Computed values

When Ba3In2Ge2 in Immm is calculated with r²SCAN, the Bader partial charge averaged over Ba sites is 1.20 e, the Bader partial charge averaged over In sites is -0.44 e and the Bader partial charge averaged over Ge sites is -1.36 e.
We ran r²SCAN on Zr4AuN2 in Cmcm and found that its Bader partial charge averaged over Zr sites is 1.53 e, its Bader partial charge averaged over Au sites is -2.17 e and its Bader partial charge averaged over N sites is -1.98 e.
We ran r²SCAN on La3NiPt2Sn3 in P-62m and found that its Bader partial charge averaged over La sites is 1.50 e, its Bader partial charge averaged over Ni sites is -0.60 e, its Bader partial charge averaged over Pt sites is -1.54 e and its Bader partial charge averaged over Sn sites is -0.27 e.
When TbCrO4 in I41/a is calculated with r²SCAN+U, the Bader partial charge averaged over Tb sites is 2.28 e, the Bader partial charge averaged over Cr sites is 2.15 e and the Bader partial charge averaged over O sites is -1.11 e.
When HgCd5Cl12 in C2/m is calculated with r²SCAN+rVV10, the Bader partial charge averaged over Hg sites is 0.95 e, the Bader partial charge averaged over Cd sites is 1.21 e and the Bader partial charge averaged over Cl sites is -0.58 e.
When U2N2S in P-3m1 is calculated with r²SCAN, the Bader partial charge averaged over U sites is 2.20 e, the Bader partial charge averaged over N sites is -1.56 e and the Bader partial charge averaged over S sites is -1.27 e.
We ran r²SCAN+rVV10 on Ba3Al2As4 in Pnma and found that its Bader partial charge averaged over Ba sites is 1.33 e, its Bader partial charge averaged over Al sites is 1.99 e and its Bader partial charge averaged over As sites is -2.00 e.
We ran r²SCAN+rVV10 on C9H5Cl3N2O in P2_1/c and found that its Bader partial charge averaged over C sites is 0.30 e, its Bader partial charge averaged over H sites is 0.12 e, its Bader partial charge averaged over O sites is -0.78 e, its Bader partial charge averaged over N sites is -0.90 e and its Bader partial charge averaged over Cl sites is -0.23 e.
When Na3Ag3ZnCl8 in R-3m is calculated with r²SCAN, the Bader partial charge averaged over Na sites is 0.88 e, the Bader partial charge averaged over Ag sites is 0.63 e, the Bader partial charge averaged over Zn sites is 1.23 e and the Bader partial charge averaged over Cl sites is -0.72 e.
When Sr4Se3 in R-3m is calculated with r²SCAN+rVV10, the Bader partial charge averaged over Sr sites is 1.34 e and the Bader partial charge averaged over Se sites is -1.54 e.
When Ti2VRh in P4/mmm is calculated with r²SCAN, the Bader partial charge averaged over Ti sites is 1.09 e, the Bader partial charge averaged over V sites is -0.53 e and the Bader partial charge averaged over Rh sites is -1.64 e.
When ordered Sr0.5Ca0.5PtSn2 in Amm2 is calculated with r²SCAN, the Bader partial charge averaged over Sr sites is 1.36 e, the Bader partial charge averaged over Ca sites is 1.40 e, the Bader partial charge averaged over Pt sites is -1.46 e and the Bader partial charge averaged over Sn sites is 0.04 e.